DFT results

compound	case	theory	remark	σMT(E = 100 eV) [Å²]	σMT(E = 300 eV) [Å²]	σMT(E = 1000 eV) [Å²]	σMT(E = 3000 eV) [Å²]
neutral V atom interacting with a neutral La atom in vacuum	lowest-lying state found, classical elastic scattering, repulsive part of the interaction, vs. relative kinetic energy	scalar-relativistic MP2	not checked against measurements; less sure, as one determinant describes the pair poorly; far from CCSD(T), as second order isn't enough	4.32	2.74	1.47	0.774
neutral K atom interacting with a neutral Ni atom in vacuum	lowest-lying state found, classical elastic scattering, repulsive part of the interaction, vs. relative kinetic energy	scalar-relativistic PBE0	not checked against measurements	3.02	1.82	0.986	0.480